Simulation summary

When wurtzite-derived Mg2PN3 ((100)-plane biaxial strain: +2.4%) is calculated with HSE06 hybrid DFT, the longest N–X distance (X = first-shell neighbor) is 1.706 Å and the ε⊥ (normal to the (100) plane) is -1.458 %.
When Y5ScGa2O2 (space group Amm2) (+4.5% shear strain between [010] and [100]) is calculated with HSE06 hybrid DFT, the calculated band-gap energy is 0.00 eV.
When trigonal Mg2BeCd3Te6 (space group P3m1) is calculated with PET-OMat-S (machine-learned potential), the modulus of rigidity (Hill average) is 13.32 GPa, the isotropic Young's modulus in the Voigt–Reuss–Hill (VRH) scheme is 35.63 GPa, the C11 is 54.42 GPa, the C12 is 27.44 GPa, the C13 is 24.60 GPa and the C33 is 67.77 GPa.
We ran r2SCAN meta-GGA on hexagonal HfN (space group P-62m) ((0001)-plane biaxial strain: -3%) and found that its a is 5.217 Å, its c is 3.071 Å, its density is 13.25 g/cm^3, its mean nearest-neighbour distance is 2.169 Å, its shortest bond length from Hf to its first coordination sphere is 2.154 Å and its longest Hf–X distance (X = first-shell neighbor) is 2.198 Å. As measured, unstrained HfN (fcc, Fm-3m) has a density of 13.84 g/cm³ (theoretical density).
We ran BLYP on rhombohedral IrYF6 (space group R-3) and found that its volume per atom is 18.4 A^3/atom.
When Al7P5As2 (space group R3m) is calculated with MACE-MPA-0 (machine-learned potential), the modulus of rigidity (Hill average) is 41.11 GPa, the isotropic Young's modulus in the Voigt–Reuss–Hill (VRH) scheme is 107.3 GPa, the C11 is 156.4 GPa, the C12 is 64.34 GPa, the C13 is 53.88 GPa and the C33 is 170.3 GPa.
When monoclinic C8H20AuF6N4P (space group C2/m) (at 2 gigapascals) is calculated with r2SCAN+D3(BJ) (remark: doubtful), the harmonic mean of the directional hole effective masses is 2.896 mₑ.
We ran HSE06+BSE on monoclinic Si2H2Cl4 (space group P2_1/c) (at 3 gigapascals) and found that its Eb (lowest direct exciton) is 1.419 eV, its energy of the lowest optically active exciton is 4.375 eV and its BSE refractive index at 589 nm is 1.931.
When NaBiTi2O6 (space group P4mm) is calculated with mBJ (remark: doubtful), the electron band mass is 1.15 mₑ.
We ran CHGNet 0.3.0 (machine-learned potential) on H8Co3P2O12 (space group P21/c) (remark: without LO-TO splitting) and found that its highest phonon wavenumber at q = 0 (without LO–TO splitting) is 2995 cm⁻¹.
When In4Sn3PbTe4 (space group Pm) is calculated with HISS, the calculated minimum direct energy gap is 0.322 eV.
We ran r2SCAN meta-GGA on tetragonal RuCo3Al4 (space group P4/mmm) and found that its N(E) within ~0.2 eV of EF is 0.316 states/eV per atom, its modulus of rigidity (Hill average) is 136.6 GPa, its isotropic Young's modulus in the Voigt–Reuss–Hill (VRH) scheme is 334.4 GPa, its C11 is 355.9 GPa, its C12 is 115.1 GPa and its C13 is 127.5 GPa.
When monoclinic Sr2GeF8 (space group C2/m) is calculated with DFT (PBEsol) (remark: doubtful), the harmonic mean of the directional hole effective masses is 2.514 mₑ.
We ran HSE06 hybrid DFT on Ga4NP2Sb (space group P3m1) and found that its calculated band-gap energy is 0.00 eV.
We ran r2SCAN+D3(BJ) on 1T-VS2 (space group P-3m1) (-1.5% biaxial strain in the (10-10) plane, other dimensions held) and found that its mean nearest-neighbour distance is 2.324 Å, its shortest bond length from V to its first coordination sphere is 2.324 Å and its longest V–X distance (X = first-shell neighbor) is 2.334 Å.
When wurtzite MgSe (space group P63mc) is calculated with rev-vdW-DF2, the calculated band-gap energy is 2.59 eV. Experiment gives MgSe (zinc blende, F-43m) a band gap of 4.05 eV (300 K).
We ran MACE-MPA-0 (machine-learned potential) on G-phase MnAl12 (uniaxial strain ε = -0.75% along [111]) and found that its volume per atom is 15.7 A^3/atom.
We ran HSE06 hybrid DFT on Sr2TeSeV4O16 (space group C2/m) (+0.5% uniaxial strain along [100]) and found that its calculated band-gap energy is 2.44 eV.
When monoclinic PbSr4O5 (space group C2/m) (at the lattice parameters of BaSr4O5) is calculated with DFT (PBEsol), the calculated minimum direct energy gap is 2.888 eV.
We ran r2SCAN+D3(BJ) on hexagonal PF3 (space group P6_3mc) (at 4 gigapascals) and found that its volume per atom is 12.9 A^3/atom.
When monoclinic BaSrLaTaO6 (space group Cm) (uniaxial strain ε = +3% along [001]) is calculated with HSE06 hybrid DFT, the volume per atom is 15.8 A^3/atom.
When hexagonal AuCN (space group P6mm) is calculated with rev-vdW-DF2, the volume per atom is 16.7 A^3/atom.
When tetragonal Sr3AsClBr2 (space group P4/mmm) is calculated with LAK, the formation enthalpy is -2.23 eV per atom.
We ran r2SCAN meta-GGA on trigonal Na2PtC6N6 (space group P-31m) and found that its calculated minimum direct energy gap is 5.933 eV.
When YSCl (space group Pmmn) is calculated with r2SCAN+D3(BJ), the calculated band-gap energy is 3.29 eV.
We ran PET-OMat-S (machine-learned potential) on hexagonal LaAgGa (space group P6_3/mmc) and found that its C44 is 15.88 GPa, its isotropic Poisson ratio (VRH) is 0.324, its speed of sound (longitudinal, polycrystalline) is 3.433 km/s, its S-wave velocity of the polycrystalline material is 1.753 km/s and its elastic-constant Debye temperature TD is 202.2 K.
When Ge2PtSe2Te2 (space group C2/m) is calculated with TASK (remark: doubtful), the electron band mass is 0.31 mₑ.
When Co2ZnGa (space group I4/mmm) is calculated with DFT (PBEsol), the density is 8.895 g/cm^3, the mean nearest-neighbour distance is 2.471 Å, the a is 3.496 Å, the c is 15.46 Å and the avg. NN distance at the Co site (12 neighbors) is 2.530 Å.
We ran HSE06 hybrid DFT on monoclinic SbNbO4 (space group C2/c) and found that its calculated minimum direct energy gap is 3.226 eV and its median of the optical transition energies is 6.926 eV. In the lab, SbNbO4 (Pna21) shows a band gap of 3.12 eV (powder).
We ran DFT-LDA on orthorhombic AgAuGa2S4 (space group P222_1) and found that its calculated minimum direct energy gap is 0.509 eV.
When rhombohedral AgZn5Ga4 (space group R-3m) is calculated with HSE12s, the N(E) within ~0.2 eV of EF is 0.235 states/eV per atom.
When tetragonal NbRuCu (space group I4mm) is calculated with PBEsol+DMFT, the largest long-lived d-shell local moment in the paramagnetic state is 0.113 μB, the largest instantaneous d-shell magnetic moment is 1.708 μB and the quasiparticle mass enhancement factor m*/mb is 1.166.